Computed values

nonpolar o-phase (Pbcn) Hf₀.₅Zr₀.₅O₂ (111) film with 5 layers of metal ions and vacuum on both sides, indexed on a 4.9 × 5.7 × 5.2 Å cell, Hf and Zr in alternate planes, with 2 H2O taken up on each face per 48 Å² cell
functional: LDA on r²SCAN+rVV10 geometries
remark: the same calculation in r2SCAN+rVV10 missed its lab check; it may have no barrier to the lower form; only metastable
surface energy per unit area (mean of both faces, relative to the crystal and free H2O at 0 K): 0.08 J m⁻²

TiN (titanium mononitride) (Fm3̄m), (375) surface, unreconstructed, vicinal to Ti-ended (111), second lowest-energy edge termination in PBEsol at midway chemical potentials, whose least coordinated atom is Ti with 2 neighbours, stoichiometric
functional: r²SCAN+rVV10 on rescaled PBEsol geometries
remark: not checked against measurements; run without spin, though a magnetic state lies lower
surface energy per unit area (chemical potentials midway between the pure elements' limits): 4.38 J m⁻²